We ran r2SCAN+rVV10 on the (210) pyrite-type CoTe₂ surface and found that its electron work function is 4.9 eV.
When the (110) HfZn₃ surface in Imma, orthorhombic is calculated with r2SCAN meta-GGA, the electron work function is 4.0 eV.
We ran DFT (PBEsol) on the (310) Pd₂CoIn surface in I4/mmm, tetragonal and found that its electron work function is 4.5 eV.
When the (120) Mn₄WN₅ surface in I4̄, tetragonal is calculated with r2SCAN meta-GGA, the electron work function is 4.5 eV.
When the (401̄) V₈GaC₄ surface in C2/m, monoclinic is calculated with r2SCAN meta-GGA, the electron work function is 4.0 eV.
We ran r2SCAN+rVV10 on the (100) ScCoPdIn surface in P4/nmm, tetragonal and found that its electron work function is 4.2 eV.
When the (101) FeV₂O₄ surface in I4₁/amd, tetragonal is calculated with r2SCAN meta-GGA, the electron work function is 3.5 eV.
When the (21̄1̄6) MnCr₂VTe₆ surface in R3̄, rhombohedral is calculated with r2SCAN meta-GGA, the electron work function is 5.1 eV.
When the (101̄2) Ti₄AlC₃ surface in P6₃/mmc, hexagonal is calculated with r2SCAN meta-GGA, the electron work function is 3.5 eV.
When the (211) B2 TiRe surface is calculated with r2SCAN meta-GGA, the electron work function is 4.1 eV.
When the (303̄2) MnCuP surface in P6̄2m, hexagonal is calculated with r2SCAN meta-GGA, the electron work function is 4.2 eV.
When the (011) Tc₂MnB surface in Cmcm, orthorhombic is calculated with r2SCAN meta-GGA, the electron work function is 4.7 eV.
When the (101̄2) Co₂TiIn surface in P6₃/mmc, hexagonal is calculated with r2SCAN meta-GGA, the electron work function is 4.1 eV.
We ran r2SCAN meta-GGA on the (010) SmGdCrNiSi₄ surface in Pmmn, orthorhombic and found that its electron work function is 4.0 eV.
When the (310) NaFe₄N₄ surface in I4/m, tetragonal is calculated with r2SCAN meta-GGA, the electron work function is 4.7 eV.
We ran r2SCAN meta-GGA on the (101̄1) WFe₂ Laves phase surface and found that its electron work function is 4.3 eV.
When the (101) Cr₃Mn₂ surface in I4/mmm, tetragonal is calculated with r2SCAN+rVV10, the electron work function is 4.0 eV.
We ran r2SCAN meta-GGA on the (210) WNiBe surface in Pnma, orthorhombic (without spin polarization) and found that its electron work function is 4.9 eV.
When the (301̄) Zr₄V₃CrAs₄ surface in P2₁/m, monoclinic is calculated with r2SCAN meta-GGA, the electron work function is 3.7 eV.
When the (112) surface of Sc3PtC4 in Immm is calculated with r2SCAN meta-GGA, the electron work function is 3.5 eV.
We ran r2SCAN meta-GGA on the (01-12) surface of Mg2Sc3TiS8 in R-3m and found that its electron work function is 4.5 eV.
When the (0001) Y₂Fe₃Ru surface in R3̄m, rhombohedral is calculated with r2SCAN meta-GGA, the electron work function is 3.1 eV.
We ran r2SCAN meta-GGA on the (110) surface of ScIrZnGa in F-43m and found that its electron work function is 4.1 eV.
We ran r2SCAN meta-GGA on the (101) ZrNbSi surface in Pnma, orthorhombic and found that its electron work function is 3.8 eV.